First-principles data

1. CaLa3Cd4Si4 in C2/m: r²SCAN density ρ 5.680 g/cm³, nearest-neighbor distance averaged over all atoms 2.821 Å, a-axis length 18.93 Å, b 4.460 Å, unit cell dimension c 7.708 Å, ∠(a, c) of the conventional cell 113.7 degrees